DFT results

Within MACE-MPA-0 (machine-learned potential), Be3Zn4S5Se2 (space group R3m) is found to have an E_form of -0.83 eV/atom.

Within DFT-LDA, GeF4 (space group I-43m) (at 3 GPa) is found to have a threshold energy for strong absorption (10 per micrometer) of 5.314 eV, a 589 nm reflectivity of 4.856 %, a refractive index at 589 nm of 1.565, an extinction coefficient at 589 nm of 0.000, a refractive index at 193 nm of 1.712 and an extinction coefficient at 193 nm of 0.328.

ordered EuS0.5Te0.5 (space group P4/mmm) (+2% uniaxial strain along [100]) was studied in SevenNet-l3i5 (machine-learned potential), where its energy difference ΔE with respect to the unstrained lattice equals 1.881 meV/atom and its uniaxial stress (tension positive) equals 0.976 GPa.

TaCoS2 (space group P21/c) (at 6 GPa) was studied in r²SCAN+D3(BJ), where its density of states N(E) averaged over approximately EF ± 0.4 eV equals 0.462 states/eV per atom, its DOS spin polarization near EF equals -44.65 % and its highest spin magnetic moment among all atomic sites equals 1.011 μ_B.